Calculated properties

crystal & space group & case & method & density of states within about 0.2 eV of the Fermi level [states/eV per atom] \\
\hline
Mo2AlC & R3m & (11-20) surface, 6.0 Å film & r2SCAN & 0.818 \\